Simulation summary

rev-vdW-DF2 run on solid Ag(C8H23Si3)(C11H20N2) (C8H23Si3 has SMILES CC[Si-]([Si](C)(C)C)[Si](C)(C)C, C11H20N2 has SMILES CC(C)(C)n1[c-][n+](C(C)(C)C)cc1), molecular crystal, space group P-1, 2 formula units per primitive cell finished: average silver–carbon bond length = 2.154 Å, average silver–silicon bond length = 2.408 Å, shortest H···H contact between neighboring molecules = 2.03 Å, closest approach of carbon and hydrogen atoms in different molecules = 2.67 Å, closest approach of silicon and hydrogen atoms in different molecules = 3.28 Å, closest approach of silver and carbon atoms in different molecules = 3.75 Å